Calculated properties

According to r2SCAN meta-GGA, TiGaAl (space group #141) has a D(E) averaged from about 0.4 eV below to about 0.4 eV above EF of 0.412 states/eV per atom.
According to HSE06 hybrid DFT, the (110) surface of ZrAg2In (space group P4mm) (4.5 Å film) has a D(E) averaged from about 0.2 eV below to about 0.2 eV above EF of 0.532 states/eV per atom.
At the PET-MAD-S 1.6 (machine-learned potential) level, Mg₂Pd₃Sb (space group #164) (remark: without LO-TO splitting) shows a highest optical phonon frequency at Γ of 251 1/cm.
According to HSE06+D3(BJ), I substituting for S in HfTaSSe3 (space group P3m1) (1 in 4) (remark: doubtful: the average over energy may be far from the value at the Fermi level itself, and can even change the other way) has a D(E) averaged from about 0.4 eV below to about 0.4 eV above EF of 0.246 states/eV per atom.
According to r2SCAN meta-GGA, Cu₄Al₄S₄Te₃Se (space group #6) has an electron effective mass m* of 0.24 m_e.
According to AM05, a (110)-oriented surface of Y₃ScIn₄ (space group #123) (film thickness 12.9 Å) has a D(E) averaged from about 0.2 eV below to about 0.2 eV above EF of 0.810 states/eV per atom.
According to r2SCAN+rVV10, a (110)-oriented surface of iron monoaluminide (space group #74) (film thickness 9.6 Å) has a magnetic moment per atom of 1.21 μB/atom.
At the r2SCAN meta-GGA level, a (0001)-oriented surface of dibismuth triselenide (space group #167) (film thickness 6.5 Å) shows a calculated VBM–CBM gap of 1.25 eV. Measurements on bulk Bi2Se3 (tetradymite, R-3m) find a band gap of 0.27 eV (298 K).
At the rMS-RPBEl level, ScTa2VRu4 (space group P4/mmm) shows a D(E) averaged from about 0.4 eV below to about 0.4 eV above EF of 0.483 states/eV per atom, an electron spin polarization in an energy window around EF of 41.98 % and a largest local spin magnetic moment μ_spin of 1.557 μ_B.
According to PET-OMAD-S (machine-learned potential), a Rh-on-In substitution in InSiTe₃ (space group #162) (1/6 substitution) (remark: doubtful: it includes the strain energy of another functional's geometry) has a substitution energy of -0.15 eV.
At the HSE06 hybrid DFT level, a (001)-oriented surface of AgCu₄ (space group #12) (film thickness 8.2 Å) shows a calculated VBM–CBM gap of 0.00 eV.
At the HSE06 hybrid DFT level, a (100)-oriented surface of MgPtPd₄ (space group #65) (film thickness 7.8 Å) shows a calculated VBM–CBM gap of 0.00 eV.
According to r2SCAN meta-GGA, RuNi2Cu (space group R3m) (remark: doubtful) has a magnetic moment per atom of 0.37 μB/atom.
According to HSE06 hybrid DFT, RbTlAu₂I₄ (space group #23) has an a-axis length of 8.498 Å, a b-axis length of 8.931 Å, a unit-cell parameter c of 9.190 Å, a volumetric mass density of 5.673 g/cm3, an average nearest-neighbour interatomic distance of 2.844 Å and a shortest interatomic distance of 2.579 Å.
At the r2SCAN+rVV10 level, a (001)-oriented surface of Ir₂NiGe₄ (space group #12) (film thickness 11.1 Å) (remark: doubtful: it includes the strain energy of another functional's geometry) shows a specific surface energy of 1.66 J/m².
According to HSE06 hybrid DFT, Ca₄PBr₅ (space group #12) has an E_form of -2.07 eV per atom.